Computed values

The (001) surface of TaAlB in Cmcm (4.6 Å film) was studied in r2SCAN+SOC (remark: doubtful: it includes the strain energy of another functional's geometry), where its surface energy σ equals 2.61 J m-2.

Within PET-MAD-S 1.6 (machine-learned potential), the (100) surface of ScIrGa in Pnma (9.5 Å film) is found to have a surface energy σ of 1.69 J m-2.

Within r²SCAN, an orthorhombic TiPdSi(001) slab in Pnma (d_slab = 3.7 Å) is found to have a surface energy σ of 2.21 J m-2.

Within GGA-PBEsol, an orthorhombic Pu2Pt(010) slab in Pnma (d_slab = 8.2 Å) is found to have a surface energy σ of 1.19 J m-2.

a tetragonal LaTa2Fe3(110) slab in P4/mmm (d_slab = 8.6 Å) was studied in HSE (remark: doubtful: it includes the strain energy of another functional's geometry), where its surface energy σ equals 0.22 J m-2.

Within r²SCAN, the (100) surface of TiAgAl2 in I-4m2 (7.8 Å film) is found to have a surface energy σ of 1.70 J m-2.

Within GGA-PBEsol, the (100) surface of TiPd7 in I4/mmm (7.7 Å film) is found to have a surface energy σ of 2.02 J m-2.

a rhombohedral Nb3W2Mo2(10-11) slab in R-3m (d_slab = 3.8 Å) was studied in r2SCAN+SOC (remark: doubtful: it includes the strain energy of another functional's geometry), where its surface energy σ equals 3.33 J m-2.

Within HISS+SOC, a cubic TaW2Mo(110) slab in F-43m (d_slab = 11.2 Å) (remark: doubtful: it includes the strain energy of another functional's geometry) is found to have a surface energy σ of 3.70 J m-2.

The (11-20) surface of Cr2GaN in R3m (8.5 Å film) was studied in HSE (remark: doubtful: it includes the strain energy of another functional's geometry), where its surface energy σ equals 1.77 J m-2.

a hexagonal Y2Zn6Ge3(10-10) slab in P-62m (d_slab = 6.5 Å) was studied in r2SCAN+rVV10 (remark: doubtful: it includes the strain energy of another functional's geometry), where its surface energy σ equals 1.28 J m-2.

an orthorhombic InGaAlP3(110) slab in Cmc21 (d_slab = 7.7 Å) was studied in GGA-PBEsol, where its surface energy σ equals 0.74 J m-2.